the aqueous equilibrium [Cd(H2O)7]²⁺ + C6H5N3 ⇌ [Cd(C6H5N3)(H2O)5]²⁺ + 2 H2O, ligand, in any protonation state: benzotriazole by r2SCAN-D4/SMD//B3LYP-D4 with 12 explicit outer waters (remark: the same calculation in ωB97M-V/SMD missed its lab check; the method's mean absolute error on like measurements is 1.9 log units) -> log K for binding at 25 °C 2.4
the aqueous equilibrium [Ca(H2O)9]²⁺ + C2H4NO2⁻ ⇌ [Ca(C2H4NO2)(H2O)5]⁺ + 4 H2O, ligand, in any protonation state: glycinate by ωB97M-V/C-PCM//B3LYP-D4 with no outer waters (remark: the same calculation in ωB97M-V/SMD missed its lab check) -> log K for binding at 25 °C 10.6
reaction [Mo(H<sub>2</sub>O)<sub>6</sub>]³⁺ + NH<sub>2</sub>OH ⇌ [Mo(NH<sub>2</sub>OH)(H<sub>2</sub>O)<sub>5</sub>]³⁺ + H<sub>2</sub>O in aqueous solution, ligand, in any protonation state: hydroxylamine by ωB97M-V/C-PCM//B3LYP-D4 with no outer waters (remark: the same calculation in ωB97M-V/SMD missed its lab check) -> log K for binding at 25 °C 8.3
binding of F⁻ to [Fe(H<sub>2</sub>O)<sub>6</sub>]²⁺ in aqueous solution to form [FeF(H<sub>2</sub>O)<sub>5</sub>]⁺ and H<sub>2</sub>O by ωB97M-V/C-PCM//B3LYP-D4 with no outer waters (remark: the same calculation in ωB97M-V/SMD missed its lab check) -> log K for binding at 25 °C 16.9
ligand substitution in aqueous medium according to [Zn(C<sub>2</sub>H<sub>4</sub>NO<sub>2</sub>)(H<sub>2</sub>O)<sub>4</sub>]⁺ + C<sub>2</sub>H<sub>4</sub>NO<sub>2</sub>⁻ → [Zn(C<sub>2</sub>H<sub>4</sub>NO<sub>2</sub>)<sub>2</sub>(H<sub>2</sub>O)<sub>2</sub>] + 2 H<sub>2</sub>O, ligand, in any protonation state: glycinate by PBE0-D3(BJ)/SMD//B3LYP-D4 with 12 explicit outer waters (remark: the same calculation in ωB97M-V/SMD missed its lab check; the method's mean absolute error on like measurements is 2.2 log units) -> log K for binding at 25 °C 4.8
the aqueous equilibrium [Al(H2O)6]³⁺ + C7H5O2⁻ ⇌ [Al(C7H5O2)(H2O)5]²⁺ + H2O, ligand, in any protonation state: benzoate by DLPNO-CCSD(T)/CBS//B3LYP-D4 plus ωB97M-V/SMD solvation with no outer waters (remark: the same calculation in ωB97M-V/SMD missed its lab check; the method's mean absolute error on like measurements is 9.5 log units) -> log K for binding at 25 °C 12.5
the aqueous equilibrium [Sr(H2O)9]²⁺ + C2H4NO2⁻ ⇌ [Sr(C2H4NO2)(H2O)7]⁺ + 2 H2O, ligand, in any protonation state: glycinate by LC-ωPBE-D3(BJ)/SMD//B3LYP-D4 with no outer waters (remark: the same calculation in ωB97M-V/SMD missed its lab check; the method's mean absolute error on like measurements is 8.8 log units) -> log K for binding at 25 °C 5.4
the aqueous equilibrium [Cu(C2H8N2)(H2O)]⁺ + C2H8N2 ⇌ [Cu(C2H8N2)2]⁺ + H2O, ligand, in any protonation state: ethylenediamine by PBE0-D3(BJ)/SMD//B3LYP-D4 with no outer waters (remark: the same calculation in ωB97M-V/SMD missed its lab check; the method's mean absolute error on like measurements is 8.8 log units) -> log K for binding at 25 °C 7.8